{"formula": "Si(100)-(2×1), with one H on each dimer atom, after replacing 1.7 H per nm² by I", "case": "reaction H(surface) + 1/2 I2(g) → I(surface) + 1/2 H2(g), 1.18 nm² cell", "xc": "RPBE//r2SCAN+rVV10", "remark": "r2SCAN+rVV10 missed its lab check on metals", "mean reaction energy (from zero up to this coverage) [eV]": -0.72}